Calculated properties

| formula | system | theory | remark | initial-state Zn 1s binding-energy shift (relative to its element's mean in the defect-free film) [eV] | initial-state Zn 1s binding-energy shift (relative to the same atom without the defect) [eV] |
|---|---|---|---|---|---|
| amorphous In-Ga-Zn-O (In:Ga:Zn = 1:1:2) | Zn atom (neighbours O at 1.90, 1.94 and 2.05 Å; H at 1.68 Å; nearest metal Zn at 2.74 Å; 1.68 Å from the defect) at an O vacancy holding two H (charge +2; as one H on metal and a hydroxyl; the missing O was bonded to 1 In, 1 Ga and 2 Zn; nearest metals Zn at 2.0 Å, Zn at 2.0 Å, In at 2.2 Å, Ga at 2.4 Å and Zn at 3.4 Å) | r²SCAN | not checked against measurements; a learned potential made the glass; without the cell's charged background, about 0.2 eV higher per unit of positive charge; with the core hole its sign may differ | 1.00 | 0.91 |
| amorphous In-Ga-Zn oxide (In:Ga:Zn = 2:1:3) | Zn atom (neighbours O at 1.96, 1.98, 2.14 and 2.37 Å; H at 1.61 Å; nearest metal Ga at 2.65 Å; 1.61 Å from the defect) at an O vacancy holding one H (charge -1; as H on metal; the missing O was bonded to 2 In, 1 Ga and 1 Zn; nearest metals In at 1.8 Å, In at 2.2 Å, Ga at 2.4 Å, Zn at 2.8 Å and Zn at 3.4 Å) | r²SCAN | not checked against measurements; a learned potential made the glass; it may ionize in a larger cell; metals trap two of the electrons, and in HSE06 such forms are almost never as stable as charge +1; includes a lasting rearrangement of the glass; without the cell's charged background, about 0.2 eV higher per unit of positive charge; with the core hole its sign may differ | 0.41 | -0.52 |
| amorphous In-Ga-Zn-O (In:Ga:Zn = 2:1:2) | Zn atom (with a share of the trapped electrons; neighbours O at 1.89, 1.89 and 1.93 Å; nearest metal Zn at 2.85 Å; 2.54 Å from the defect) at an O vacancy (charge 0; the missing O was bonded to 1 In and 3 Zn; nearest metals Zn at 1.5 Å, In at 1.9 Å, Zn at 2.3 Å, Zn at 2.5 Å and Zn at 3.7 Å) | r²SCAN | not checked against measurements; a learned potential made the glass; with the core hole its sign may differ | 0.91 | 0.59 |
| amorphous In-Ga-Zn-O (In:Ga:Zn = 1:4:1) | Zn atom (bonded to 4 O; 3.13 Å from the defect) at an O vacancy holding one H (charge -1; as H on metal; the missing O was bonded to 1 In, 1 Ga and 1 Zn; nearest metals Zn at 2.2 Å, Ga at 2.2 Å, In at 2.5 Å, Ga at 2.8 Å and Zn at 3.1 Å) | r²SCAN | not checked against measurements; a learned potential made the glass; it may ionize in a larger cell; metals trap two of the electrons, and in HSE06 such forms are almost never as stable as charge +1; without the cell's charged background, about 0.2 eV higher per unit of positive charge; with the core hole its sign may differ | -0.10 | -0.15 |